crystal	symmetry	case	method	remark	result
InAl3As4	P-43m, no. 215	substitutional nickel on the indium site, ordered compound, μi set to the pure elements	r2SCAN with HSE06 band edges	not checked against measurements	formation energy for EF in the middle of the band gap 1.58 eV; energetically most favorable charge state, Fermi level halfway between VBM and CBM -1 e
AlCl3* dissociation to AlCl2* and Cl* on the Al/Rh-terminated RhAl(110) surface at a preadsorbed Al coverage of 15.8 nm⁻²	-	slab area 1.01 × 10⁻¹⁴ cm² per cell	harmonic transition-state theory on RPBE//rev-vdW-DF2	the surface itself rearranges; may be too fast, as any rise to the separated fragments isn't counted	log10 of the rate constant of the forward reaction in s⁻¹ at 200 °C 11.7; log10 of the rate constant of the forward reaction in s⁻¹ at 300 °C 11.9; log10 of the rate constant of the forward reaction in s⁻¹ at 400 °C 12.0; common logarithm of the reaction probability per molecule striking the surface from the gas at 300 °C 0.0
INT2 on the aqueous-phase pathway for Si–N bond breaking by HF in the Si(NH2)3-NH2 cluster model of silicon nitride	-	2 further explicit waters, etchant at 1 mol/L, associative path; at this point: adduct	ωB97M-V/SMD//B3LYP-D4	-	Wiberg bond order between the central Si and the leaving N 0.39; IAO charge on the central Si atom 1.78 e; IAO partial charge of the leaving nitrogen atom -0.77 e; Wiberg bond index (WBI) for the new Si-F bond 0.49
Ge(100)-(2×1):H with one H per dimer atom	-	etch step (*Ge)2(*GeH)Ge• + CH3Cl(g) → (*Ge)2(*GeH)GeCl + CH3(g) (the dangling bond taking Cl from CH3Cl), simulation box with 1.28 nm² in-plane area	HSE06-D3(BJ)//r2SCAN+rVV10	its k-points omit Γ, so the gap may be too wide	calculated HOMO–LUMO gap of the thin slab before the step, including surface states 1.09 eV; HOMO level of the slab before the etch step (E_vac = 0) -5.11 eV; lowest unoccupied level of the slab relative to the vacuum level before reaction -4.02 eV; calculated band gap of the thin slab at the transition state, including surface states 1.28 eV; calculated band gap Eg of the thin slab after reaction (surface states included, any gas-phase product removed) 1.75 eV; E_HOMO of the reacted slab (E_vac = 0, any gas product removed) -5.42 eV
amorphous HfO2 on amorphous InGa3Zn2O8	-	In atom (bonded to 7 O at 2.14 to 2.50 Å; 3.0 Å from the defect's centre; 1.7 Å into the amorphous InGa3Zn2O8 from the interface) at a Ga vacancy with added 3 H (charge 0; 2.5 Å into the amorphous InGa3Zn2O8 from the interface) in a stack	PBEsol ΔSCF on HSE06 geometries	atoms' shifts narrowly missed their lab check; one small model of the interface	In 3d chemical shift from the average binding energy in the bulk-like region of the amorphous InGa3Zn2O8 in the absence of the defect 0.08 eV; initial-state part of ΔEB(In 3d) w.r.t. the mean EB of interior sites in amorphous InGa3Zn2O8 with the defect absent 0.13 eV; core-hole relaxation contribution to the In 3d chemical shift vs. the defect-free a-InGa3Zn2O8 interior average -0.05 eV
reaction SiH3N(CH3)2* → N(CH3)2* + SiH3* on Ru/Si-terminated CsCl-type RuSi(110) precovered with 12.3 O per nm²	-	slab area 0.97 × 10⁻¹⁴ cm² per cell	rev-vdW-DF2	the surface itself rearranges; counts from the reactant's rearranged layer; the top may be too high, as its layer is in a higher form than the reactant's; the search may have missed a lower arrangement of the layer; may include a further rebuilding of the surface	length of the breaking N-Si bond in the transition state 2.35 Å; imaginary frequency of the transition state (magnitude, rigid slab) 13 1/cm; transition-state net Bader charge of the adsorbate -0.38 e; ΔZPE‡ (forward) 0.06 eV
β-phase Si3N4 (0001) surface with areal densities of 6.0 NH2/nm² and 6.0 NH/nm²	-	gain peak (mostly the O-C stretch of CH3 bonded to O) in the infrared difference spectrum (after less before, reacting groups only, field normal to the surface, 20 cm-1 line width) of the step N-H* + SiPh(OMe)3 → N-SiPh(OMe)2* + MeOH, computational cell 1.5 nm² in area	r2SCAN+rVV10	not checked against measurements; the product may have lower forms	IR intensity gain per cell, expressed as a single line of equal peak height 65 km/mol
osmium–iridium neutral-atom pair in isolation	-	vs. Ecm, classical scattering on the repulsive part of V(r), lowest state found	scalar-relativistic CCSD(T)	not checked against measurements	transport cross-section σtr at E = 100 eV 5.21 Å²; transport cross-section σtr at E = 300 eV 3.62 Å²
zinc blende gallium antimonide	F-43m, no. 216	substitutional chromium on the gallium site, μ_tot(q = 0) = 3 μB, μ_tot(q = -1) = 4 μB	r2SCAN	may be a broken-symmetry spin state; from an extrapolated curve; such barriers missed their lab check, and real ones can be far lower	classical electron trapping barrier from configuration-coordinate potential energy curves, defect charge 0 before capture 0.02 eV; classical thermal barrier for hole capture from the 1D configuration-coordinate model, starting charge state -1 0.20 eV
gaseous Hf(NMe2)3(O2CH)	-	name: tris(dimethylamido)(formato)hafnium	binary-encounter-Bethe (BEB) theory on G0W0 levels//ωB97X-D3(BJ)	not checked against measurements	electron collisional ionisation rate coefficient in a Maxwellian plasma with kT_e = 2 eV 1.3e-15 m³/s; electron collisional ionisation rate coefficient in a Maxwellian plasma with kT_e = 3 eV 8.8e-15 m³/s; electron collisional ionisation rate coefficient in a Maxwellian plasma with kT_e = 5 eV 5.1e-14 m³/s; electron collisional ionisation rate coefficient in a Maxwellian plasma with kT_e = 10 eV 2.5e-13 m³/s
reaction Ru(chd)(CO)3* → Ru(cyclo[CH2CHCHCHCHCH])(CO)3* + H* on Al-terminated RuAl(100) precovered with 22.3 Ru per nm²	-	1.61 nm² cell, chd: 1,3-cyclohexadiene	r2SCAN+rVV10//rev-vdW-DF2	the same calculation in rev-vdW-DF2 missed its lab check on clean surfaces' barriers; may include the slab's own magnetism; the program warned about an electronic state; the layer rearranges into a higher form than its reference, and a lower one may exist; the search may have missed a lower arrangement of the layer; it binds differently on the clean surface; further bonds break past the saddle	change in apparent activation energy relative to the clean surface, both measured from the gas phase -4.69 eV
magnesia	Fm-3m, no. 225	sodium–titanium defect pair (Na_{Mg}–Ti_{Mg}), charge 0, spin 1/2, about Cs symmetry, nucleus: O with 4 Mg at 2.02 to 2.15 Å, 1 Ti at 2.05 Å and 1 Na at 2.23 Å, 2.05 Å from the atom with the most spin	DD-PBE0 on HSE06 geometries	-	isotropic ¹⁷O hyperfine constant A_iso 1.11 MHz; anisotropic ¹⁷O hyperfine coupling constant b (A∥ = a + 2b) -3.98 MHz; ¹⁷O quadrupole coupling constant -1.19 MHz; net unpaired spin inside the atomic Voronoi polyhedron 0.024 electrons
Si0.5Ge0.5(100)-(2×1), with one Cl on each dimer atom	-	etch step (*Si)GeCl3 + *Si-Cl → *Si-*Si + GeCl4(g), where the two that stay were already bonded before the step (GeCl4 leaving, with a neighbour's Cl; once the site has reacted with 2 HCl), at the Ge that starts bonded to Cl at 2.15, Cl at 2.16, Cl at 2.16 and Si at 2.45 Å, whose 2.45 Å bond breaks, 1.22 nm² cell	HSE06-D3(BJ)//r2SCAN+rVV10	includes the strain of a crowded layer; its k-points omit Γ, so the gap may be too wide; one random arrangement of the alloy	calculated HOMO–LUMO gap of the thin slab before the step, including surface states 2.05 eV; HOMO level of the slab before the etch step (E_vac = 0) -6.65 eV; lowest unoccupied level of the slab relative to the vacuum level before reaction -4.60 eV
non-crystalline In–Ga–Zn oxide with [In]:[Ga]:[Zn] = 3:1:1	-	O atom (bonded to 2 In, 1 Ga and 2 Zn at 2.08 to 2.33 Å), melt-quench model no. 8, without defects	HSE06 on r2SCAN geometries	such values missed their lab check; a learned potential made the glass	¹⁷O quadrupole coupling constant (C_Q) 2.28 MHz
HfSiO4	I41/amd	interstitial Ti	DD-RSH-CAM	a lower state may be missing; less sure for a partly filled d or f shell; a charge may not be stable; the carriers may be the host's own; this method missed its lab check	(2−/3−) charge transition level above the VBM 8.60 eV; (2−/3−) charge transition level below the CBM 0.29 eV
amorphous Ga-Zn-O with Ga:Zn = 1:2	-	O atom (of a hydroxyl; neighbours Zn at 2.00 Å (which has 4 O), Zn at 2.03 Å (3 O), Zn at 2.05 Å (4 O); H at 0.998 Å; 1.0 Å from the defect) at interstitial H (charge -1; as a hydroxyl; nearest metals Zn at 2.4 Å, Zn at 2.4 Å, Zn at 2.4 Å, Zn at 2.7 Å and Ga at 2.9 Å)	r2SCAN	not checked against measurements; a learned potential made the glass; it may ionize in a larger cell; metals trap two of the electrons, and in HSE06 such forms are almost never as stable as charge +1; includes a lasting rearrangement of the glass; without the cell's charged background, about 0.2 eV higher per unit of positive charge; with the core hole its sign may differ	initial-state O 1s binding energy relative to the average for oxygen in the defect-free film 0.51 eV; initial-state ΔBE(O 1s) vs. the same atom without the defect 0.52 eV
indium-doped cubic-phase ZnS (F-43m) (In on 3.12% of Zn sites, 8.0×10²⁰ In atoms per cm³)	-	neutral dopants in a periodic supercell, undoped r2SCAN lattice parameters, without SOC	LAK on r2SCAN geometries	not checked against measurements	calculated forbidden energy gap of the dopant-free host 3.193 eV; calculated gap between occupied and unoccupied bands of the doped supercell at the sampled k-points 0.310 eV
amorphous Ga-Zn oxide (Ga:Zn = 5:1)	-	O atom (bonded to 2 Ga and 1 Zn; 2.41 Å from the defect) at an O vacancy (charge 0; the missing O was bonded to 2 Ga and 1 Zn; nearest metals Ga at 1.4 Å, Ga at 1.6 Å, Zn at 2.3 Å, Ga at 2.8 Å and Ga at 3.2 Å)	r2SCAN	such values missed their lab check; a learned potential made the glass	¹⁷O quadrupole coupling constant (C_Q) 5.87 MHz; electric-field-gradient (EFG) asymmetry η 0.54
ligand-exchange pathway from NbI5 + SiCl4 to NbClI4 + SiCl3I in the gas phase	-	-	PW6B95-D3(BJ)//ωB97X-D3(BJ)	not checked against measurements	activation enthalpy at 298 K relative to the separated reactants on the singlet surface 80.0 kJ/mol
BN	F-43m	Si on B's site next to a vacancy of B, charge +1, spin 3/2, about Cs symmetry, nucleus: B with 4 N at 1.53 to 1.58 Å, 3.09 Å from the atom with the most spin, mean of 2 alike	HSE06	in a test radical the isotropic part was over 25% off the all-electron value	principal ¹¹B hyperfine coupling constant of smallest magnitude -4.55 MHz; intermediate-magnitude principal value of the ¹¹B hyperfine tensor -7.33 MHz; largest-magnitude principal value of the ¹¹B hyperfine tensor -8.07 MHz; core-polarization correction to the ¹¹B Fermi-contact hyperfine coupling 0.64 MHz
monoclinic HfO2 (-111) surface after fluorination (18.3 × 10¹⁴ F atoms/cm²)	-	surface Hf atom (bonded to 3 O and 4 F, and to As of the adsorbate; 2.1 Å below the adsorbate-free surface's top heavy atom) beside intact adsorbed AsH3, surface coverage 0.76 nm⁻²	HSE06 ΔSCF on r2SCAN+rVV10 geometries	its lab check passed, but had no case like this; the surface is metastable, as it has a lower form; a bond of the surface opens; less sure for a transition metal in a compound	hafnium 4f7/2 core-electron binding energy shift (ΔCEBE) from the same level in the substrate 0.90 eV
β-Ga2O3	C2/m	C on O's site next to Si on Ga's site, charge 0, at a 3-fold site of O and a 4-fold site of Ga, C1 symmetry, atom: the defect's Si, with 3 O and 1 C as neighbours	r2SCAN	-	Einstein wavenumber ν̃_E in the stiffest direction with the remaining atoms held fixed 636 1/cm; middle principal Einstein frequency of the atom with the rest of the lattice held fixed 585 1/cm; single-atom vibrational frequency in the softest direction with all other atoms frozen 570 1/cm
8-formula-unit perovskite BaTiO3 cell containing 2 N in place of O and 1 vacant O site	-	stress-free P1 structure, lowest-energy arrangement identified	LDA	not checked against measurements	calculated band gap 1.38 eV
corundum (aluminium oxide)	-	zinc–zinc defect pair (Zn_{Al}–Zn_{Al}), charge 0, spin 1, about Ci symmetry, nucleus: O with 3 Al at 1.85 to 1.93 Å and 1 Zn at 2.10 Å, 2.51 Å from the atom with the most spin, mean of 2 alike	HSE06	HSE06, which gave the structure, may spread the hole too far	isotropic ¹⁷O hyperfine constant A_iso -5.63 MHz; anisotropic ¹⁷O hyperfine coupling constant b (A∥ = a + 2b) -5.34 MHz; ¹⁷O quadrupole coupling constant 2.98 MHz; EFG asymmetry (Vxx − Vyy)/Vzz 0.24; net unpaired spin inside the atomic Voronoi polyhedron 0.069 electrons; spin-up minus spin-down s occupation in the atom's PAW sphere 0.002 electrons